Calculated properties

RhNbO4 (No. 13), at 300 K; r2SCAN meta-GGA; lattice thermal conductivity κ_L in the a direction: 12 W/m-K; lattice thermal conductivity along the b axis: 11 W/m-K; c-axis phonon thermal conductivity k_ph: 20 W/m-K
NiFe2Se4 (No. 12); r2SCAN meta-GGA; cell volume per atom: 18.3 Å^3/atom
BaY2F8 (C2/m), electrons; HSE06 + SOC; thermoelectric power (TEP) at 600 K with doping of 1e+18 per cubic centimetre: -613 uV/K; thermoelectric power (TEP) at 600 K with doping of 1e+19 per cubic centimetre: -417 uV/K; thermoelectric power (TEP) at 600 K with doping of 1e+20 per cubic centimetre: -234 uV/K; thermoelectric power (TEP) at 600 K with doping of 1e+21 per cubic centimetre: -112 uV/K
Zn2(SO3)(SO4) (No. 2); r2SCAN meta-GGA; average vibrational frequency of the zinc atoms: 168 cm-1; average vibrational frequency of the sulfur atoms: 583 cm-1; average vibrational frequency of the oxygen atoms: 490 cm-1
Li2GeO3 (Cmc21), at 600 K; r2SCAN meta-GGA; heat-carrier mean free path (median): 18 nm; thermal-conductivity-weighted median phonon group velocity: 3.3 km/s; median phonon scattering time for heat-carrying modes: 5.4 ps
KNiP3O9 (R3); HSE06 hybrid DFT; ion-clamped dielectric constant: 2.30; index of refraction: 1.52; optical birefringence: 0.002; normal-incidence reflectance below the band gap: 0.042; electronic polarisability: 14.9 Å³ per formula unit
pseudowollastonite (monocalcium silicate) (No. 15); r2SCAN meta-GGA; ion-clamped dielectric constant: 2.72; lattice contribution to the static dielectric constant: 6.44; index of refraction: 1.65; optical birefringence: 0.039; normal-incidence reflectance below the band gap: 0.060; electronic polarisability: 5.73 Å³ per formula unit [lab value: CaSiO3 (wollastonite, P-1): refractive index = 1.65 (average index); CaSiO3 (wollastonite, triclinic, P-1): size of the birefringence = 0.014 (at 589 nm, natural mineral)]
MgZrRh4Zn2 (No. 123); r2SCAN meta-GGA; a-axis plasma energy: 4.8 eV; ω_p (E ∥ c): 4.8 eV
SrZnSbF (No. 129), p-type carriers; HSE06 + SOC; maximum power factor divided by relaxation time at 300 K with a Seebeck coefficient magnitude of at least 100 μV/K: 5.8 ×10¹⁰ W/(m K² s)
C12H14N4S2 (No. 2); r2SCAN+rVV10 (remark: without LO-TO splitting); highest optical phonon frequency at Γ: 3201 cm-1
colquiriite-type LiCaGaF6; r2SCAN meta-GGA; √⟨u_c²⟩ of Li at 298 K: 0.140 Å; rms displacement of Li perpendicular to c at 298 K: 0.111 Å; √⟨u_c²⟩ of Ca at 298 K: 0.081 Å; rms displacement of Ca perpendicular to c at 298 K: 0.095 Å; √⟨u_c²⟩ of Ga at 298 K: 0.087 Å; rms displacement of Ga perpendicular to c at 298 K: 0.080 Å
IrSbS (Pca21); r2SCAN meta-GGA; mean LO phonon frequency ω_LO: 26 meV
maricite-type AgMnVO4; r2SCAN+U; single-axis rms displacement u_rms (Ag, 0 K): 0.047 Å; single-axis rms displacement u_rms (Mn, 0 K): 0.050 Å; single-axis rms displacement u_rms (V, 0 K): 0.039 Å; single-axis rms displacement u_rms (O, 0 K): 0.062 Å
strontium bismuth tantalum oxide (No. 41), n-type carriers; r2SCAN + SOC; maximum power factor divided by relaxation time at 300 K with a Seebeck coefficient magnitude of at least 100 μV/K: 5.3 ×10¹⁰ W/(m K² s)
chromium(III) carbodiimide (No. 167); r2SCAN meta-GGA; hull distance: 51 meV atom⁻¹; energy of cohesion: 5.59 eV per atom; theoretical density: 3.05 g/cm³
Cs3AuGe4 (No. 59); r2SCAN meta-GGA (remark: without LO-TO splitting); highest optical phonon frequency at Γ: 265 cm-1